Calculated properties

Within r2SCAN with HSE06 band edges, the F_C defect in 4H-SiC (Wyckoff 2b, 4 × Si at ⟨d⟩ = 1.88 Å, all Δμ = 0 relative to the elements) (remark: not checked against measurements) is found to have a defect formation energy at mid-gap of 1.16 eV and a favored charge state for the Fermi level at the gap center of 1 e. The Si_Hf defect in ordered Hf0.5Zr0.5O2 (space group Cmmm, No. 65) (each chemical potential set to the energy per atom of the pure element) was studied in rev-vdW-DF2 with HSE06 band edges (remark: not checked against measurements), where its defect formation energy at mid-gap equals 3.94 eV and its favored charge state for the Fermi level at the gap center equals 0.00 e. Ba on Zr's site in ZrO2 (space group Pca21) (with the pure elements as reservoirs) was studied in rev-vdW-DF2 with HSE06 band edges (remark: not converged with the cell's size; not checked against measurements), where its defect formation energy at mid-gap equals 5.15 eV and its favored charge state for the Fermi level at the gap center equals -2 e.